Simulation summary

According to vdW-DF-C09, Al4Au2Pd (R-3m, No. 166) has a density of states within about 0.2 eV of the Fermi level of 0.345 states/eV per atom.
According to HSE06+D3(BJ), C6H2F4O2 (P21/c, No. 14) (ε_biax = +3% in the (010) plane, all other strains zero) has a theoretical band gap of 4.3 eV.
According to hybrid DFT (HSE06), MgHgZn2TeSe3 (Cc) has a volume of 27 Å³ per atom.
At the DFT (PBEsol) level, Na3Ag3As2 (R-3m) (remark: doubtful: the gap is so narrow that the bands may be inverted) shows a mean electron mass of 0.17 electron masses.
According to RPA@r2SCAN, CuHfSi (P63/mmc, No. 194) has an energy of formation of -0.5 eV per atom.
At the BEEF-vdW level, TiNbSn2As2 (P4mm) (+4.5% biaxial strain in the (001) plane) shows a density of states within about 0.2 eV of the Fermi level of 0.547 states/eV per atom, an energy relative to the unstrained cell of 48.43 meV/atom and a mean in-plane stress, positive in tension of 7.551 GPa.
At the WC level, RbTlP (C2/m) shows an energy of formation of -0.2 eV per atom.
At the SevenNet-0 (machine-learned potential) level, InPd6Mn (P4/mmm, No. 123) (remark: without LO-TO splitting) shows a top optical phonon of 176 cm⁻¹.
According to SevenNet-0 (machine-learned potential), FePtNi4 (Cmmm) (+1.5% biaxial strain in the (100) plane) has an energy relative to the unstrained cell of 2.426 meV/atom and a mean in-plane stress, positive in tension of 2.080 GPa.
At the DFT (PBEsol) level, CdRu3Ta8 (P4/mmm, No. 123) shows a theoretical band gap of 0.0 eV.
According to DFT (LDA), C11H17NS3 (P1, No. 1) (remark: doubtful) has a hole mass (harmonic mean over directions) of 4.859 m_e.
According to rSCAN, dinickel germanide (Ni2Ge) (P63/mmc, No. 194) ([11-20] axis strained uniaxially by -1.6%) has a density of states within about 0.2 eV of the Fermi level of 0.580 states/eV per atom.
At the PET-OMAD-S+D3(BJ) (machine-learned potential) level, BiSb5Te9 (P3m1, No. 156) (remark: without LO-TO splitting) shows a top optical phonon of 171 cm⁻¹.
According to DFT (PBEsol), MnSn2Se3S3 (Cm, No. 8) (remark: doubtful: it includes the strain energy of another functional's geometry) has an energy of formation of -0.4 eV per atom.
At the DFT (r2SCAN) level, Al2Ga2Lu (I4/mmm, No. 139) (+1% (001) biaxial strain) shows a volume of 19 Å³ per atom.
According to hybrid DFT (HSE06), Ni2Lu (Fd-3m, No. 227) (in the ScNi2 lattice) has a lowest optical phonon at the zone centre (negative if imaginary) of 126.5 cm⁻¹.
At the TM level, Zr3Hf2N4 (P-3m1, No. 164) (under 6 GPa) shows a volume of 13 Å³ per atom.
At the r2SCAN+rVV10 level, GeSnSSe3 (Cm, No. 8) shows a mean distance from the Ge site to its 6 nearest neighbours of 2.548 Å.
At the hybrid DFT (HSE06) level, SnIn2PdO6 (R3, No. 146) shows a density of states within about 0.2 eV of the Fermi level of 0.532 states/eV per atom.
According to DFT (LDA), HgBeSi2As4 (I-4, No. 82) (remark: doubtful) has a mean electron mass of 0.09 electron masses.
According to DFT (LDA), SnCd3Si2O8 (C2/m, No. 12) (remark: doubtful: it includes the strain energy of another functional's geometry) has an energy of formation of -2.0 eV per atom.
At the DFT (LDA) level, Cd3SeTe2 (I4/mmm, No. 139) (under 3 GPa) shows a theoretical band gap of 0.0 eV.
At the hybrid DFT (HSE06) level, In3Pd2 (P-3m1, No. 164) shows a density of states within about 0.2 eV of the Fermi level of 0.246 states/eV per atom.
At the HISS level, Pt3ReY2Si4 (P-4m2, No. 115) (+4.5% (001) biaxial strain) shows a volume of 18 Å³ per atom.
At the DFT (PBEsol) level, MoCr4Zn (F-43m) shows a bulk modulus of 239 GPa.
At the hybrid DFT (HSE06) level, ordered Ge0.375Sn0.625 (Fmm2, No. 42) shows a density of states within about 0.2 eV of the Fermi level of 0.025 states/eV per atom.
According to DFT (PBEsol), Cu4PtNb (F-43m, No. 216) (ε_biax = +3.6% in the (001) plane, all other strains zero) has a density of states within about 0.2 eV of the Fermi level of 0.621 states/eV per atom, an energy relative to the unstrained cell of 43.41 meV/atom and a mean in-plane stress, positive in tension of 13.95 GPa.
At the DFT (PBEsol) level, Sc5SbTe4 (Immm, No. 71) shows an energy of formation of -1.1 eV per atom.
At the DFT (PBEsol) level, Rh6MnTa (P4/mmm, No. 123) shows a volume of 14 Å³ per atom.
According to PET-OMat-S (machine-learned potential), BiGaKH (P3m1, No. 156) has an elastic constant C44 of 10.32 GPa, a Poisson's ratio (Hill average) of 0.239, a longitudinal speed of sound in a polycrystal of 2.781 km/s, a transverse speed of sound in a polycrystal of 1.629 km/s and an elastic Debye temperature of 178.7 K.
At the DFT (PBEsol) level, Zr2Ru6C (Fm-3m) shows a density of states within about 0.2 eV of the Fermi level of 0.928 states/eV per atom.
According to DFT (r2SCAN), ordered Hg0.75Zn0.25S (Amm2, No. 38) has an energy of formation of -0.4 eV per atom.